Q: What does DFT-PBEsol give for tetragonal TlPaO4 (P4/nbm, #125)?
A: The density ρ is 10.51 g cm⁻³.

Q: What does r²SCAN+rVV10 give for tetragonal BaCuSeF (P4/nmm, #129)?
A: The density ρ is 6.19 g cm⁻³ and the cohesive energy E_c is 4.76 eV/atom.

Q: What does r²SCAN+rVV10 give for cubic NH4InBr2 (F-43m, #216)?
A: The density ρ is 3.88 g cm⁻³, the energy relative to competing phases is 23 meV/atom and the cohesive energy E_c is 3.08 eV/atom.

Task: estimate the DFT-r2SCAN result for Be2AuInTe4 (I-4).
Answer: density ρ 6.38 g cm⁻³, energy relative to competing phases 43 meV/atom and cohesive energy E_c 3.17 eV/atom

Q: What does DFT-r2SCAN give for tetragonal SrPt2Zn2 (I4/mmm, #139)?
A: The density ρ is 10.25 g cm⁻³, the energy relative to competing phases is 14 meV/atom, the cohesive energy E_c is 3.97 eV/atom and the DOS(E_F) is 0.32 per eV per atom.

Task: estimate the DFT-r2SCAN result for monoclinic CeFeSi2 (P21/m, #11) (without spin polarization).
Answer: density ρ 6.28 g cm⁻³, cohesive energy E_c 5.07 eV/atom and DOS(E_F) 0.601 per eV per atom

Q: What does r²SCAN+rVV10 give for monoclinic Sc2Ta4O2Se11 (C2/m, #12)?
A: The density ρ is 6.49 g cm⁻³, the energy relative to competing phases is 66 meV/atom and the cohesive energy E_c is 5.48 eV/atom.

Q: What does DFT-r2SCAN give for orthorhombic BaTe2O5 (P212121, #19)?
A: The density ρ is 5.44 g cm⁻³ and the cohesive energy E_c is 4.28 eV/atom.